* In3GaAl2AsP5 (Cm): HSE06 mean distance from As to its 4 nearest neighbours 2.491 Å, mean distance from P to its 4 nearest neighbours 2.473 Å
* HfZrCrMn3 (R3m): SevenNet-0 (machine-learned potential) energy of mixing from Zr2CrMn3 and Hf2CrMn3 in the R-3m structure -1.346 meV/atom
* Co2CuAl2 (Fmmm): PBEsol+DMFT largest lasting moment of a d shell in the paramagnet 0.558 μB, largest instantaneous moment of a d shell 1.462 μB, mass enhancement of the quasiparticles 2.071
* Ba2Sr7 (P-3m1), (10-11) slab, film thickness 10.5 Å: PBEsol work function 2.50 eV
* Ti3Se5 (P-1), I-for-Se substitution (I_Se) (site 3 of 5), 1 out of 20: r²SCAN+SOC (remark: doubtful: it includes the strain energy of another functional's geometry) substitution energy 0.98 eV
* ordered AgIn0.5Ga0.5S2 (C2/m): r2SCAN lattice constant a 6.436 Å, lattice constant b 3.717 Å, lattice constant c 14.82 Å, density 4.950 g/cm³, mean distance to the nearest neighbour 2.394 Å, mean distance from In to its 6 nearest neighbours 2.588 Å
* AuCuIn4 (P4/mmm), (1 0 1) slab, film thickness 11.1 Å: HSE06 work function 4.06 eV
* Ti2RuRhCo2Al2 (P-4m2): WC net magnetic moment 0.00 μB/atom